{"formula": "Ni2In3", "sg": "P-3m1", "case": "-1.6% uniaxial strain along [11-20]", "xc": "MACE-MPA-0 (machine-learned potential)", "strain energy Es [meV atom⁻¹]": 1.575, "applied uniaxial stress (σ > 0 for tension) [GPa]": -1.722}